Computed values

r²SCAN run on hexagonal Ba2CuZn (P6_3/mmc, #194) finished: bulk modulus = 15 GPa
r2SCAN+U run on orthorhombic KNa2FeO3 (Pnma, #62) finished: shear modulus = 32 GPa, Young's modulus = 81 GPa